{"compound": "a-InGaZnO4 at a low density of 5.24 g/cm³", "system": "O atom (bonded to 1 In, 1 Ga and 1 Zn at 1.88 to 2.05 Å), defect-free, quenched sample 8", "method": "HSE06 on r2SCAN geometries", "remark": "such values missed their lab check; a learned potential made the glass", "¹⁷O quadrupole coupling constant (C_Q) [MHz]": 5.08}
{"compound": "amorphous In-Ga-Zn oxide (In:Ga:Zn = 5:1:3)", "system": "O atom (bonded to 1 In and 3 Zn; 3.59 Å from the defect) at an O vacancy holding one H (charge +1; as H on metal; the missing O was bonded to 3 In and 1 Zn; nearest metals Zn at 1.6 Å, In at 2.1 Å, In at 2.6 Å, Zn at 3.0 Å and In at 3.0 Å)", "method": "r2SCAN", "remark": "such values missed their lab check; a learned potential made the glass", "¹⁷O quadrupole coupling constant (C_Q) [MHz]": 2.87, "ηQ": 0.74}
{"compound": "amorphous In-Ga-Zn oxide (In:Ga:Zn = 4:1:1)", "system": "O atom (bonded to 2 In and 1 Ga; to 3 In and 1 Ga without the defect; 2.64 Å from the defect) at interstitial H (charge -1; as H on metal; nearest metals In at 1.9 Å, In at 2.0 Å, Ga at 2.8 Å, In at 3.0 Å and In at 3.1 Å)", "method": "HSE06 on r2SCAN geometries", "remark": "such values missed their lab check; a learned potential made the glass; usually not the lowest form at this charge", "¹⁷O quadrupole coupling constant (C_Q) [MHz]": 4.56}
{"compound": "a-In–Ga–Zn–O with cation ratio In:Ga:Zn = 10:1:1", "system": "O atom (bonded to 2 In and 2 Zn; 3.40 Å from the defect) at an O vacancy holding two H (charge +2; as one H on metal and a hydroxyl; the missing O was bonded to 2 In, 1 Ga and 1 Zn; nearest metals In at 2.1 Å, Zn at 2.2 Å, In at 2.2 Å, Ga at 2.4 Å and Ga at 3.7 Å)", "method": "LAK on r2SCAN geometries", "remark": "such values missed their lab check; a learned potential made the glass", "¹⁷O quadrupole coupling constant (C_Q) [MHz]": 3.02}
{"compound": "a-In–Ga–Zn–O with cation ratio In:Ga:Zn = 4:2:3", "system": "O atom (bonded to 4 In; 3.27 Å from the defect) at interstitial H (charge -1; as a hydroxyl; nearest metals In at 2.3 Å, In at 2.5 Å, Zn at 2.5 Å, In at 2.6 Å and In at 2.8 Å)", "method": "HSE06 on r2SCAN geometries", "remark": "such values missed their lab check; a learned potential made the glass; metals trap two of the electrons, and in HSE06 such forms are almost never as stable as charge +1", "¹⁷O quadrupole coupling constant (C_Q) [MHz]": -1.98}
{"compound": "amorphous In-Ga-Zn oxide (In:Ga:Zn = 3:1:2)", "system": "O atom (bonded to 3 In; 3.19 Å from the defect) at interstitial H (charge -1; as H on metal; nearest metals Ga at 1.7 Å, In at 1.9 Å, Zn at 2.2 Å, Ga at 3.0 Å and In at 3.4 Å)", "method": "r2SCAN", "remark": "such values missed their lab check; a learned potential made the glass; the structure isn't a minimum in HSE06; usually not the lowest form at this charge", "¹⁷O quadrupole coupling constant (C_Q) [MHz]": 5.66, "ηQ": 0.26}
{"compound": "a-In–Ga–Zn–O with cation ratio In:Ga:Zn = 2:1:1", "system": "O atom (bonded to 2 In and 1 Ga; 3.05 Å from the defect) at interstitial H (charge -1; as H on metal; nearest metals In at 1.7 Å, Zn at 2.3 Å, Ga at 3.0 Å, In at 3.4 Å and In at 3.4 Å)", "method": "HSE06 on r2SCAN geometries", "remark": "such values missed their lab check; a learned potential made the glass; usually not the lowest form at this charge", "¹⁷O quadrupole coupling constant (C_Q) [MHz]": 4.73}
{"compound": "a-In–Ga–Zn–O with cation ratio In:Ga:Zn = 1:1:2", "system": "O atom (bonded to 1 Ga and 2 Zn; 2.81 Å from the defect) at interstitial H (charge -1; as H on metal; nearest metals Zn at 1.7 Å, In at 1.9 Å, Zn at 3.2 Å, Ga at 3.3 Å and Ga at 3.3 Å)", "method": "HSE06 on r2SCAN geometries", "remark": "such values missed their lab check; a learned potential made the glass; usually not the lowest form at this charge", "¹⁷O quadrupole coupling constant (C_Q) [MHz]": 3.98}